Q: What does r2SCAN on r2SCAN+rVV10 geometries give for the adsorbed product of the step NMe2* → NMe* + CH3* (earlier: NMe2 is adsorbed alone) on bare (110)-oriented molybdenum surface (surface concentration Γ = 0.89 nm⁻²) (remark: the product may have lower forms)?
A: The electron work function (EWF) with adsorbate is 4.08 eV.

Task: estimate the r2SCAN on r2SCAN+rVV10 geometries result for intact adsorbed acetylacetone (enol) on (2×2)-O_hcp/Ru(0001) at θ_O = 0.25 (surface concentration Γ = 0.99 nm⁻²).
Answer: electron work function (EWF) with adsorbate 3.67 eV